Q: What does r²SCAN give for HfO2 (P21/c) (baddeleyite structure, axes a < b < c, β = 100°, in biaxial tension in (001), equal strains in the plane, free along its normal)?
A: The bond distance r_Hf–O (bond with the largest elongation, ε_biaxial = 5.7%) is 2.433 Å and the bond distance r_Hf–O (bond with the largest elongation, ε_biaxial = 6%) is 2.502 Å.